Computed values

Q: What does HISS+SOC give for the (100) surface of YTaN2O (space group Pnma) (11.4 Å film) (remark: doubtful: it includes the strain energy of another functional's geometry)?
A: The surface energy is 1.71 J/m2.

Q: What does HISS give for MnAl12 (space group Im-3)?
A: The density of states within about 0.4 eV of the Fermi level is 0.204 states/eV per atom.

Q: What does LDA give for a sheet of In4AlGa3S6Se2?
A: The electron affinity is 4.58 eV.

Q: What does LDA give for Ir2InO6 (space group P-31m, trigonal)?
A: The density of states within about 0.4 eV of the Fermi level is 0.751 states/eV per atom and the largest spin moment on one atom is 0.002 μB.

Task: estimate the r²SCAN result for a neutral As-site vacancy (V_As) (site 1 of 3) in La4As3Se (space group P2/c, monoclinic) (periodic cell with 32 atoms).
Answer: mean outward shift of the defect site's first shell of neighbours 0.054 Å and largest shift of a host atom 0.058 Å

Q: What does MS-PBEl give for Be4Si4SbNAs6 (space group P1, triclinic)?
A: The volume is 18.2 Å³/atom.

Q: What does r²SCAN give for Hf3Zr3FeSn2 (space group P-62m, hexagonal)?
A: The formation energy is -0.31 eV/atom.

Task: estimate the GGA-PBEsol result for a Sb-for-Pb substitution (Sb_Pb) (site 1 of 3) in SrPb3Ti4O12 (space group Amm2, orthorhombic) (substituted fraction x = 1/6) (remark: doubtful: the moment doesn't fit the electron count, so bands are partly filled on this k-mesh).
Answer: net spin moment of the cell 0.778 μB and largest spin moment on one atom 0.137 μB